DFT results

1. La6NiRhIr2 in R3: r2SCAN meta-GGA resistivity–mean free path product along the worst axis 28.8 ×10⁻¹⁶ Ω m²
2. Co5Ni2Pt in Pmmn: r2SCAN meta-GGA mean atomic volume 11.3 Å^3/atom
3. rhombohedral CaFe3(CO3)4 in R3, rhombohedral: r²SCAN+U calculated bandgap energy 3.15 eV
4. triclinic C13H14O3S in P-1, triclinic: r²SCAN+rVV10 effective hole mass along a direction 7 degrees from the crystallographic b axis 2.8 m_e, m* of holes at 8° from the a-axis 17 m_e